First-principles data

At the PBEsol+U+V level, zinc-blende CoO in F-43m (element: Co) shows an average U value from linear response theory of 7.31 eV, an average intersite interaction V with the ligands from linear-response theory of 1.04 eV and a d-state share of the valence band edge calculated with PBEsol+U+V of 32 %. At the PBEsol+U+V level, Fe4Cu2Tl4O9 in No. 5 (element: Fe) shows an average U value from linear response theory of 6.44 eV, an average intersite interaction V with the ligands from linear-response theory of 1.41 eV and a d-state share of the valence band edge calculated with PBEsol+U+V of 64 %. At the PBEsol+U+V level, TaMnO3F in No. 76 (element: Mn) shows an average U value from linear response theory of 6.63 eV, an average intersite interaction V with the ligands from linear-response theory of 0.95 eV and a d-state share of the valence band edge calculated with PBEsol+U+V of 35 %. At the PBEsol+U+V level, tungsten(III) chloride (WCl3) in No. 148 (element: W) shows an average U value from linear response theory of 3.12 eV, an average intersite interaction V with the ligands from linear-response theory of 0.21 eV and a d-state share of the valence band edge calculated with PBEsol+U+V of 60 %. At the PBEsol+U+V level, ε-ferric oxyhydroxide in No. 31 (element: Fe) shows an average U value from linear response theory of 6.09 eV, an average intersite interaction V with the ligands from linear-response theory of 0.94 eV and a d-state share of the valence band edge calculated with PBEsol+U+V of 17 %. According to PBEsol+U+V, TaRuNa2O6 in No. 14 (element: Ru) has an average U value from linear response theory of 5.69 eV, an average intersite interaction V with the ligands from linear-response theory of 1.58 eV and a d-state share of the valence band edge calculated with PBEsol+U+V of 14 %. At the PBEsol+U+V level, Os2BaO6 in No. 38 (element: Os) shows an average U value from linear response theory of 4.84 eV, an average intersite interaction V with the ligands from linear-response theory of 1.38 eV and a d-state share of the valence band edge calculated with PBEsol+U+V of 31 %. At the PBEsol+U+V level, MnWI5 in Ama2 (element: W) shows an average U value from linear response theory of 2.98 eV, an average intersite interaction V with the ligands from linear-response theory of 0.09 eV and a d-state share of the valence band edge calculated with PBEsol+U+V of 30 %.